We ran DFT-PBE on the (110) surface of HfS2 (I-42d) (7.8 Å film) (remark: doubtful: the cells may differ in a second way, such as a distortion that only some of them made, so their differences needn't come from the stated change) and found that its valence band maximum below the vacuum level is 6.7 eV. When In₃AlP₃Sb (R3m) is calculated with DFT (r2SCAN), the unit-cell edge length a is 4.205 angstrom and the c-axis lattice parameter is 41.51 angstrom. When As substituting for Ge in Ca4SiGe (P4/mmm) (1 in 4) is calculated with DFT-PBE (remark: doubtful), the total spin moment m_s of the cell is 0.004 Bohr magnetons and the max. atomic spin moment m_s is 0.000 Bohr magnetons. We ran DFT (LDA) on HfZr₂CN₂ (I4mm) (remark: doubtful: it includes the strain energy of another functional's geometry) and found that its formation enthalpy is -2.0 eV per atom. When the (001) surface of AlAs (Pa-3) (3.5 Å film) is calculated with DFT (r2SCAN), the surface energy per unit area is 0.4 J/m². When Cu on the Al site (CuAl) (site 2 of 3) in ordered Nb₀.₅Ta₀.₅Al₃ (Cmmm) (on 1 of 24 sublattice sites) is calculated with DFT-PBEsol, the DOS near E_F (about ±0.4 eV) is 0.250 states/eV per atom. We ran SevenNet-0+D3(BJ) (machine-learned potential) on MoSeTe (R3m) and found that its formation enthalpy is -0.5 eV per atom. We ran DFT-PBEsol on ordered Hf₀.₅Ti₀.₅Si(010) surface (Pmn2₁) (d_slab = 6.6 Å) and found that its DOS near E_F (about ±0.2 eV) is 0.517 states/eV per atom.